TiSi2 in Fddd, randomly placed Cr atoms on Ti sites, 11.9 per 100 lattice sites, or 36% of the Ti sites, begun with parallel moments
functional: DFT-PBEsol
shortest distance from Cr to the nearest Cr: 3.06 Å
shortest distance from Cr to the nearest Ti: 3.06 Å
shortest distance from Cr to the nearest Si: 2.42 Å
shortest distance from Ti to the nearest Ti: 3.02 Å
shortest distance from Ti to the nearest Si: 2.46 Å
shortest distance from Si to the nearest Si: 2.44 Å